compound; space group; system; theory; result
Co3NiSi8; C2/m, #12; +1% uniaxial strain along [010], other dimensions held; LDA; average DOS within approximately ±0.4 eV of the Fermi level 0.289 states/eV per atom
Ti2TaVS8; Cmm2, #35; -; PBEsol; "average DOS within approximately ±0.4 eV of the Fermi level 0.477 states/eV per atom; spin polarisation of the electronic states near the Fermi level 27.55 %; largest on-site spin moment 0.829 μ_B"